orthorhombic CsPbBr3, gap: HSE06, wavelength: 589, thickness: 500; r2SCAN+rVV10 with independent particles and HSE06's gap, at 589 nm; refractive index at 589 nm (for photon energies below the direct gap): 2.05; birefringence Δn at 589 nm for a photon energy below the direct gap: 0.077
RbCd(CO3)F (space group P-6c2), gap: HSE06, wavelength: 589, thickness: 500; r2SCAN with independent particles and HSE06's gap, at 589 nm; refractive index at 589 nm (for photon energies below the direct gap): 1.61; birefringence Δn at 589 nm for a photon energy below the direct gap: 0.116
EuB2O3F2 (space group P31m), gap: HSE06, wavelength: 589, thickness: 500; r2SCAN with independent particles and HSE06's gap, at 589 nm; refractive index at 589 nm (for photon energies below the direct gap): 1.67; birefringence Δn at 589 nm for a photon energy below the direct gap: 0.008
Cs2TiS3 (cesium titanium sulfide) (space group Cmcm), gap: HSE06, wavelength: 589, thickness: 500; r2SCAN+rVV10 with independent particles and HSE06's gap, at 589 nm; refractive index at 589 nm (for photon energies below the direct gap): 2.56; birefringence Δn at 589 nm for a photon energy below the direct gap: 0.783
Rb2NaMoF6 (space group Fm-3m), gap: HSE06, wavelength: 589, thickness: 500; r2SCAN with independent particles and HSE06's gap, at 589 nm; refractive index at 589 nm (for photon energies below the direct gap): 1.50; birefringence Δn at 589 nm for a photon energy below the direct gap: 0.000
Na2Sr(OH)2S·6H2O (space group P4mm), gap: HSE06, wavelength: 589, thickness: 500; r2SCAN+rVV10 with independent particles and HSE06's gap, at 589 nm; refractive index at 589 nm (for photon energies below the direct gap): 1.66; birefringence Δn at 589 nm for a photon energy below the direct gap: 0.009
Cs2SiH2Br4 (space group I4/mmm), gap: G0W0, wavelength: 589, thickness: 500; r2SCAN+rVV10 with independent particles and G0W0's gap, at 589 nm; refractive index at 589 nm (for photon energies below the direct gap): 1.64; birefringence Δn at 589 nm for a photon energy below the direct gap: 0.088
KZn2PS (space group I4mm), gap: G0W0, wavelength: 589, thickness: 500; r2SCAN with independent particles and G0W0's gap, at 589 nm; refractive index at 589 nm (for photon energies below the direct gap): 2.49; birefringence Δn at 589 nm for a photon energy below the direct gap: 0.166
BaAlH5 (barium aluminum hydride) (space group Pna21), gap: G0W0, wavelength: 589, thickness: 500; r2SCAN with independent particles and G0W0's gap, at 589 nm; refractive index at 589 nm (for photon energies below the direct gap): 1.98; birefringence Δn at 589 nm for a photon energy below the direct gap: 0.009
Y(BH4)Br2 (space group I222), gap: G0W0, wavelength: 589, thickness: 500; r2SCAN+rVV10 with independent particles and G0W0's gap, at 589 nm; refractive index at 589 nm (for photon energies below the direct gap): 1.79; birefringence Δn at 589 nm for a photon energy below the direct gap: 0.080
MgMn2O4 (space group I41/amd), gap: HSE06, wavelength: 589, thickness: 500; r2SCAN+U with independent particles and HSE06's gap, at 589 nm; refractive index at 589 nm (for photon energies below the direct gap): 2.08; birefringence Δn at 589 nm for a photon energy below the direct gap: 0.309
HoScS3 (holmium scandium sulfide) (space group R32), gap: HSE06, wavelength: 589, thickness: 500; PBE with independent particles and HSE06's gap, at 589 nm (remark: 4f levels left out); refractive index at 589 nm (for photon energies below the direct gap): 2.78; birefringence Δn at 589 nm for a photon energy below the direct gap: 0.016